Simulation summary

RPBE//rev-vdW-DF2 predicts that surface-bound CN on the (111) facet of molybdenum (in-plane cell area 1.2 nm²) (remark: the surface itself rearranges; a forced packing, past saturation) has an integral formation energy per adsorbate at 15.8 nm⁻² coverage, vs. CH4(g), NH3(g) and H2(g) of 2.72 eV and an integral formation energy per adsorbate at 17.5 nm⁻² coverage, vs. CH4(g), NH3(g) and H2(g) of 2.98 eV. RPBE//rev-vdW-DF2 gives an adlayer of SiCl on Si-terminated NbSi2(10-12) (1.53 nm² cell) (remark: not checked against measurements) an integral formation energy per adsorbate at 0.7 nm⁻² coverage, vs. SiH4(g), HCl(g) and H2(g) of -1.16 eV, an integral formation energy per adsorbate at 2.6 nm⁻² coverage, vs. SiH4(g), HCl(g) and H2(g) of -1.19 eV, an integral formation energy per adsorbate at 3.9 nm⁻² coverage, vs. SiH4(g), HCl(g) and H2(g) of -1.16 eV, an integral formation energy per adsorbate at 7.8 nm⁻² coverage, vs. SiH4(g), HCl(g) and H2(g) of -0.75 eV and an integral formation energy per adsorbate at 8.5 nm⁻² coverage, vs. SiH4(g), HCl(g) and H2(g) of -0.65 eV. rev-vdW-DF2 predicts that an adlayer of atomic N on Si-terminated CoSi2(111) (1.12 nm² cell) (remark: not checked against measurements; the surface itself rearranges; at best metastable in rev-vdW-DF2; may be far too high, as forms that rebuild the surface were set aside) has an E_f per adsorbate at 11.7 nm⁻² (average, referenced to N2(g)) of -0.29 eV and an E_f per adsorbate at 14.3 nm⁻² (average, referenced to N2(g)) of -0.22 eV. rev-vdW-DF2 gives an overlayer of Al(CH3) on Al-terminated Al3Ti(110) (in-plane cell area 1.4 nm²) (remark: not checked against measurements) an E_f per adsorbate at 0.7 nm⁻² (average, referenced to Al(s), CH4(g) and H2(g)) of 0.01 eV, an E_f per adsorbate at 2.9 nm⁻² (average, referenced to Al(s), CH4(g) and H2(g)) of 0.10 eV, an E_f per adsorbate at 4.3 nm⁻² (average, referenced to Al(s), CH4(g) and H2(g)) of 0.13 eV, an E_f per adsorbate at 5.7 nm⁻² (average, referenced to Al(s), CH4(g) and H2(g)) of 0.13 eV, an E_f per adsorbate at 8.6 nm⁻² (average, referenced to Al(s), CH4(g) and H2(g)) of 0.23 eV and an E_f per adsorbate at 10.0 nm⁻² (average, referenced to Al(s), CH4(g) and H2(g)) of 0.41 eV. RPBE//rev-vdW-DF2 predicts that O adatoms on the Si-terminated (011) surface of PtSi (axes b < a < c) (in-plane cell area 1.58 nm²) (remark: not checked against measurements; the surface itself rearranges) has an E_f per adsorbate at 5.1 nm⁻² (average, referenced to O2(g)) of -2.67 eV. optB88-vdW//rev-vdW-DF2 gives surface-bound CH3O on the mixed Co/Si-terminated (100) plane of CoSi (in-plane cell area 1.17 nm²) (remark: not checked against measurements; the surface itself rearranges; at best metastable in rev-vdW-DF2; may be far too high, as forms that rebuild the surface were set aside) an integral formation energy per adsorbate at 12.8 nm⁻² coverage, vs. CH4(g), H2O(g) and H2(g) of 1.22 eV. RPBE//rev-vdW-DF2 predicts that surface-bound CHC on the mixed Hf/N-terminated (100) plane of HfN (in-plane cell area 1.03 nm²) (remark: not checked against measurements; the surface itself rearranges; the program warned about an electronic state) has an integral formation energy per adsorbate at 8.8 nm⁻², CH4(g)/H2(g) references of 4.09 eV, an integral formation energy per adsorbate at 9.7 nm⁻², CH4(g)/H2(g) references of 4.27 eV and an integral formation energy per adsorbate at 10.7 nm⁻², CH4(g)/H2(g) references of 4.43 eV. optB88-vdW//rev-vdW-DF2 predicts that an overlayer of Al(CH3) on Al-terminated RuAl(100) (in-plane cell area 1.07 nm²) (remark: not checked against measurements) has an E_f per adsorbate at 0.9 nm⁻² (average, referenced to Al(s), CH4(g) and H2(g)) of 1.00 eV, an E_f per adsorbate at 4.7 nm⁻² (average, referenced to Al(s), CH4(g) and H2(g)) of 0.17 eV, an E_f per adsorbate at 6.5 nm⁻² (average, referenced to Al(s), CH4(g) and H2(g)) of 0.17 eV, an E_f per adsorbate at 8.4 nm⁻² (average, referenced to Al(s), CH4(g) and H2(g)) of 0.31 eV and an E_f per adsorbate at 9.3 nm⁻² (average, referenced to Al(s), CH4(g) and H2(g)) of 0.41 eV.